Simulation summary

Formula & Symmetry & Method & Bulk modulus [GPa] \\
\hline
monoclinic Au₂KCs₃P₂ & Pm, monoclinic & PBEsol & 20 \\